## ZnSiN2 (R3m), Al substituting for Si, 1 in 7
PET-MAD-S 1.6 (machine-learned potential) results
energy of substitution: -0.60 eV

## ordered Ti0.5Hf0.5O2 (F-43m), Ag_Hf, 1/4 substitution
GGA-PBEsol results
energy of substitution: 13.58 eV

## cadmium dolomite (CdMgC2O6), Ga_Mg, 1/4 substitution
SCAN results
remark: doubtful: it includes the strain energy of another functional's geometry
energy of substitution: 5.31 eV

## Sc2Ge2Te5 (P-3m1), As_Te (next to 6 Ge), 1/20 substitution
LDA results
remark: doubtful: it includes the strain energy of another functional's geometry
energy of substitution: 0.38 eV